Simulation summary

amorphous InGaZnO4, O atom (bonded to 2 Ga and 1 Zn; 2.67 Å from the defect) at interstitial H (charge -1; as H on metal; nearest metals Ga at 1.8 Å, In at 2.0 Å, Ga at 2.9 Å, In at 2.9 Å and In at 3.0 Å); r2SCAN meta-GGA (remark: not checked against measurements; a learned potential made the glass; usually not the lowest form at this charge; without the cell's charged background, about 0.2 eV higher per unit of positive charge; with the core hole its sign may differ); O 1s BE shift (initial state only) vs. mean O BE of the defect-free film 0.07 eV; initial-state chemical shift of the O 1s XPS binding energy from the same atom's defect-free value 0.03 eV